Crystal; Space group; System; lab value; Theory; Remark; Result
monoclinic Y3ScSi3; Cc, monoclinic; -; -; DFT (r2SCAN); -; theoretical band gap 0.00 eV
trigonal CaMnHf2Se6; P312, trigonal; -; -; DFT (r2SCAN); -; net moment 0.00 μB per atom
tetragonal ZrMn2CoIr4Ga2; P4/mmm, tetragonal; -; -; DFT (r2SCAN); -; "density 13.66 g/cm³; energy above competing phases 78 meV/atom; cohesive energy 5.62 eV/atom; states at Fermi level 0.48 per eV per atom"
zinc-blende GeSi; -; -; -; DFT (r2SCAN); -; relative energy of the rock-salt form 442 meV per atom
hexagonal BN; P6_3mc, hexagonal; -; BN (hexagonal, P63/mmc): band gap = 5.95 eV (single crystal, direct); HSE06+D3; -; theoretical band gap 7.06 eV
NiFeCrS4; Imma; -; -; r2SCANh; -; "band gap by r2SCANh 0.99 eV; excess of the least direct gap over the band gap by r2SCANh 0.23 eV"
cubic Co3Si; Fm-3m, cubic; -; -; DFT (r2SCAN); -; energy of formation -0.24 eV per atom
trigonal Co3Cu3H2; P-3m1, trigonal; -; -; DFT (r2SCAN); -; energy of formation 0.09 eV per atom
RbBC7; Ama2; (100) surface; -; r2SCAN+rVV10; may be polar; surface energy 0.59 J/m²
monoclinic Sr2WO4S; P2/c, monoclinic; -; -; DFT (r2SCAN); -; volume 19.5 Å³ per atom
Zn3Be3Se4S2; P1; -; -; hybrid DFT (HSE06); -; theoretical band gap 3.87 eV
Se2Br; Pnma; -; -; r2SCAN+rVV10; -; "density 4.89 g/cm³; energy above competing phases 17 meV/atom; cohesive energy 2.34 eV/atom"